RPBE run on Mo diffusing along the (101̄3)[12̄10] STGB of hcp Ru (remark: the same calculation in r2SCAN missed its lab check) finished: relative energy of substitutional Mo, referenced to the most stable Mo state there = 0.00 eV, energy of the Mo–vacancy pair on the Ru lattice sites above the Mo ground-state configuration there = 1.88 eV